DFT results

MACE-MPA-0 (machine-learned potential) run on Rh5Co in P-3m1 finished: energy of formation = 0.04 eV per atom
MS-PBEl run on WTa₂SiC₄ in P3m1, No. 156, biaxial ε∥ = +0.75%, (0001) plane finished: density of states within about 0.2 eV of the Fermi level = 0.473 states/eV per atom
MACE-MPA-0 (machine-learned potential) run on Pb₂Ru in P4/mmm, No. 123 finished: volume = 24.2 Å³ per atom
LDA run on SnGaFe₄Os₂ in Amm2, No. 38, (010)-plane biaxial strain: +2.4%, cell clamped out of plane finished: density of states within about 0.2 eV of the Fermi level = 1.056 states/eV per atom, spin polarisation near the Fermi level = -12.67 %, largest spin moment on one atom = 2.223 μB
GGA-PBEsol run on Cu₂Pt₃Mo in P4/mmm, No. 123, biaxial ε∥ = -1%, (001) plane finished: volume = 13.7 Å³ per atom
HSE run on Cd₃SbCl₃ in Pm, No. 6 finished: volume = 35.9 Å³ per atom
SevenNet-l3i5 (machine-learned potential) run on BiAuF₆ in Fm-3m, No. 225 finished: volume = 20.9 Å³ per atom
r2SCAN+D3(BJ) run on Bi₂Sr₃S₄Te₂ in R-3m, No. 166 finished: calculated smallest direct gap = 1.349 eV
rev-vdW-DF2 run on BiSbSe₂Te in P3m1, No. 156 finished: mean electron mass = 0.20 electron masses
MS-B86bl run on BaOsGeO6 in P312 finished: volume = 14.9 Å³ per atom
r2SCAN+D3(BJ) run on HfSn3S6Te2 in P3m1 finished: density = 5.466 g/cm³, mean distance to the nearest neighbour = 2.629 Å, lattice constant a = 3.739 Å, lattice constant c = 24.64 Å, mean distance from the Hf site to its 3 nearest neighbours = 2.520 Å
r2SCAN+rVV10 run on TaHf₂Se₃Te₃ in P3m1, No. 156 finished: density of states within about 0.2 eV of the Fermi level = 0.393 states/eV per atom
MEAM (force field) run on TiAl3-type Pt₃V, biaxial ε∥ = +0.75%, (100) plane finished: energy relative to the unstrained cell = 1.670 meV/atom, mean in-plane stress, positive in tension = 2.408 GPa
r²SCAN run on VBa₂O₃ in C2/m, No. 12, at the lattice parameters of Sr₂VO₃ finished: net moment = 0.00 μB per atom
r²SCAN run on NiPd₂RuSi₄ in Pm, No. 6 finished: density of states within about 0.4 eV of the Fermi level = 0.253 states/eV per atom
PET-OMat-S (machine-learned potential) run on CdK₄AsP in R3m, No. 160 finished: bulk modulus = 15 GPa